Calculated properties

Ga7As6Sb (I-4m2) | DFT (PBEsol) (remark: without LO-TO splitting) | top zone-centre optical mode 272 cm^-1
Pt5Si (P-1) | PET-OMAD-S (machine-learned potential) | highest zone-center phonon frequency of the computed cell 372.6 cm^-1
K2GeBr4 (C2/m) | hybrid DFT (HSE06) | computed minimum direct energy gap 3.385 eV
SrCdSn2O6 (R3) | r²SCAN+D3(BJ) | me* 0.26 mₑ
Be2Zn3Se5 (R3m) | rev-vdW-DF2 | ΔHf -0.70 eV/atom
In4AlSb3P2 (Cm), +1% biaxial strain in the (001) plane | optB86b-vdW | strain energy per atom 1.303 meV atom⁻¹ | ⟨σ∥⟩ (tension positive) 0.714 GPa
Zr3SiSe (Cmcm) | DFT (r2SCAN) | a-axis length 3.669 Å | unit-cell parameter b 12.44 Å | cell parameter along the c axis 9.112 Å | density ρ 6.079 g/cm^3 | mean nearest-neighbour (NN) spacing 2.633 Å | minimum first-shell distance around Zr 2.522 Å
ordered Hg0.5Zn0.5Te (P-4m2), -1.5% biaxial strain in the (001) plane | evGW@r²SCAN | computed bandgap 0.96 eV